DFT results

* alpha-quartz SiO2 (P3121), (0001) surface, 9.2 Å film: RPBE electron affinity 4.51 eV [measured: SiO2 (phase not stated): electron affinity 0.9 eV]
* InTe (I4/mcm, tetragonal), (1 0 1)-oriented surface, 8.1 Å thick layer: PBE electron affinity 4.02 eV
* 2H-AlP, (10-10)-oriented surface, 13.5 Å thick layer: PBE electron affinity 3.92 eV
* In2TeSe (R3m, rhombohedral), two-dimensional (2D) nanosheet, 2-layer stack: PBE+D3(BJ) (remark: doubtful) electron affinity 4.25 eV
* Sn3PbO4, two-dimensional (2D) nanosheet: PBE (remark: doubtful) electron affinity 2.67 eV
* massicot (PbO), two-dimensional (2D) nanosheet, 3-layer stack: LDA electron affinity 2.86 eV
* GaAlO3, sheet: PBEsol (remark: doubtful) electron affinity 6.96 eV
* Ag2IBr (P4/nmm, tetragonal), (1 0 0)-oriented surface, 6.4 Å thick layer: PBE electron affinity 4.81 eV
* Mg3ZnO4 (C2/m, monoclinic), (0 1 0)-oriented surface, 6.0 Å thick layer: PBEsol electron affinity 3.31 eV
* RbO3Br (R3m, rhombohedral), (11-20)-oriented surface, 12.3 Å thick layer: PBE0@PBE electron affinity 1.60 eV
* bismuthinite (Bi2S3), two-dimensional (2D) nanosheet, layer number N = 1: LDA electron affinity 4.94 eV
* B2 CsH, (1 1 0)-oriented surface, 13.6 Å thick layer: PBE electron affinity 0.77 eV
* PbSi5C6 (P31m, trigonal), (10-10)-oriented surface, 9.6 Å thick layer: PBE electron affinity 4.33 eV
* TlGaPAs (P3m1, trigonal), (11-20)-oriented surface, 8.2 Å thick layer: PBE electron affinity 4.06 eV
* TlAs (F-43m, cubic), (1 1 0)-oriented surface, 6.7 Å thick layer: r2SCAN electron affinity 4.46 eV
* Rb2SiF6 (Fm-3m, cubic), (1 1 0)-oriented surface, 12.2 Å thick layer: PBEsol electron affinity 1.34 eV